First-principles data

Q: What does PBEsol give for GaIn5Zn2Sr2 in Amm2?
A: The density of states within about 0.4 eV of the Fermi level is 0.309 states/eV per atom, the shear modulus (Hill average) is 26.49 GPa, the Young's modulus (Hill average) is 67.29 GPa, the highest zone-centre vibration of the computed cell is 224.2 cm⁻¹, the energy of mixing from SrZnIn3 and SrZnGa3 in the I4mm structure is -0.018 meV/atom and the Poisson's ratio (Hill average) is 0.270.

Task: estimate the PBEsol result for Rh2V3Ta3 in R32.
Answer: density of states within about 0.2 eV of the Fermi level 0.749 states/eV per atom, shear modulus (Hill average) 110.2 GPa, Young's modulus (Hill average) 286.1 GPa, elastic constant C11 376.7 GPa, elastic constant C12 156.6 GPa and elastic constant C13 177.6 GPa

Task: estimate the r2SCAN+D3(BJ) result for Ti4HfS10 in P-3m1.
Answer: lattice constant a 3.455 Å and lattice constant c 28.64 Å

Task: estimate the vdW-DF3-opt2 result for a slab model of the (100) surface of NiRuW2 (film thickness ca. 8 Å, Miller indices {110} referred to the underlying tetragonal lattice).
Answer: work function 4.84 eV

Q: What does PBEsol give for Ba4Sr4Ca5 in I4/m?
A: The formation energy is 0.03 eV/atom.

Q: What does r2SCAN+D3(BJ) give for a two-dimensional (2D) nanosheet of MgSb2F8 in C2/m (2-layer)?
A: The ionization energy is 6.99 eV.

Q: What does PBEsol give for a slab model of the (010) surface of Au4Ba3 (thickness ≈ 12 Å, Ni substituted for the outermost Au)?
A: The mean distance to the nearest neighbour is 2.763 Å, the height between the outermost atoms is 9.659 Å and the distance from a replaced site to the nearest atom of the rest of the film is 2.437 Å.

Q: What does r2SCAN+SOC give for Si on the Ge site in Pt2YGe in Pnma (substitution level 1/8)?
A: The density of states within about 0.4 eV of the Fermi level is 0.336 states/eV per atom.

Q: What does mBEEF give for the neutral Br vacancy in PdSe6Br2 in P-1 (27-atom supercell, elemental reference states) (remark: doubtful: it includes the strain energy of another functional's geometry)?
A: The formation energy is 1.83 eV.

Task: estimate the HSE06 result for a Pt4RhTa5(101) slab in P4/mmm (5.5 Å thick film).
Answer: density of states within about 0.2 eV of the Fermi level 0.525 states/eV per atom

Q: What does PBEsol give for a WPtSrO6(11-20) slab in P312 (10.5 Å thick film) (remark: doubtful: a missing or small moment may come from starting with too little spin, or none)?
A: The electron affinity is 5.55 eV.

Task: estimate the optB88-vdW result for the neutral Mo vacancy in Al3Ru4Mo in P4/mmm (periodic cell with 32 atoms).
Answer: density of states within about 0.4 eV of the Fermi level 0.652 states/eV per atom

Q: What does LDA give for Se substituting for Br in InSb2O4Br in P4/mmm (1 in 4) (remark: doubtful)?
A: The net spin moment of the cell is 0.001 μB and the largest spin moment on one atom is 0.000 μB.

Q: What does r²SCAN give for a TiLu2MgO6(010) slab in P21/c (5.5 Å thick film)?
A: The surface energy is 1.49 J/m2.

Task: estimate the HSE06 result for an In2Ba3Ge2(010) slab in Immm (10.1 Å thick film).
Answer: work function 2.70 eV

Q: What does PBEsol give for Al on the Zn site (next to 5 Pd, 1 Ti and 8 Zn) in Zn3Pd2Ti in P4mm (substitution level 1/12) (remark: doubtful)?
A: The net spin moment of the cell is 1.442 μB.